Calculated properties

Task: estimate the HSE06 on r2SCAN geometries result for the recoil ejection of Hf from the surface of initially bare m-HfO<sub>2</sub>(-111) in which O has been exchanged for S, 0.8 per nm² (Hf launched straight out along the surface normal, 5×Hf-O + 1×Hf-S bonds, 1.13 Å under the highest atom, A = 1.31 nm², T = 0 K) (remark: not checked against measurements).
Answer: frozen-atom removal energy (to take neutral Hf far away with every atom frozen) 23.52 eV